rhombohedral praseodymium manganese iron boride Pr2Mn6Fe11B3 (R-3m) / DFT-PBE / E_form 0.05 eV/atom
tetragonal niobium tungsten oxide NbWO4 (I-4m2) / DFT-PBE (remark: doubtful: it includes the strain energy of another functional's geometry) / E_form -2.11 eV/atom
cubic hafnium germanide HfGe (Fm-3m) / TPSS (remark: without LO-TO splitting) / highest optical phonon frequency at Γ 230 cm⁻¹
orthorhombic yttrium scandium indium nitride YSc2InN4 (Pmm2) / WC / electron effective mass 0.25 m0
cubic tin zirconium oxide SnZrO3 (Pm-3m), on the lattice of PbZrO3 / PET-OMAD-S (machine-learned potential) / K_0 156 GPa
tetragonal NaTi2CP (P4mm) / DFT-PBEsol / E_form -0.39 eV/atom
rutile MgF2 (P42/mnm), +2% biaxial strain in the (001) plane, other dimensions held / DFT-PBE / low-frequency dielectric constant 5.7; vs measured: unstrained MgF2 (P42/mnm): static permittivity = 5.5
hexagonal cadmium indium hafnium oxide CdIn2HfO6 (P-6m2) / DFT-PBE / electronic density of states near the Fermi level (within about 0.2 eV) 0.106 states/eV per atom
trigonal W4S3Se5 (P3m1), +2% biaxial strain in the (0001) plane, other dimensions held / HSE06@PBE / theoretical band gap E_g 0.97 eV
HgSnSeTe (Ima2), at 6 GPa / BLYP / theoretical band gap E_g 0.00 eV
MoSSe, ultrathin sheet, -1.5% biaxial strain in its plane / GFN1-xTB (tight binding) / strain energy 4.562 meV/atom / average in-plane stress σ_2D (+ tensile, − compressive) -1.577 N/m
hexagonal close-packed Zn / rev-vdW-DF2 / in-plane ρλ product 10.19 10⁻¹⁶ Ω m² / c-axis resistivity scaling figure of merit (ρ_0λ) 7.836 10⁻¹⁶ Ω m²
YSiGeNbS8 (I-4m2), -2% biaxial strain in the (001) plane / DFT-PBE / V/N 21.7 Å3/atom
trigonal Sn2SSe3 (P3m1), -1.5% biaxial strain in the (0001) plane / PBE+D3(BJ) / V/N 24.4 Å3/atom
trigonal AlB2P3 (P3m1) / rVV10 / ρ 2.532 g/cm3 / mean nearest-neighbor separation 2.093 Å / cell parameter a 3.243 Å / c 20.38 Å / first-shell ⟨d⟩ at the P site 2.158 Å
hexagonal Ni2In (P63/mmc) / LAK (remark: doubtful: the average over energy may be far from the value at the Fermi level itself, and can even change the other way) / electronic density of states near the Fermi level (within about 0.2 eV) 0.607 states/eV per atom